Simulation summary

## Si, Mo$_{Si}$ center, charge -1, spin 1/2, about D2d symmetry, nucleus: Mo with 4 Si at 2.41 Å, part of the defect and with the most spin
HSE06 results
remark: transition-metal guests' couplings missed their lab check; the orbital term is left out, and may be large
isotropic ⁹⁵Mo hyperfine coupling a: 36.4 MHz
axial ⁹⁵Mo hyperfine coupling b (A∥ = a + 2b): -16.5 MHz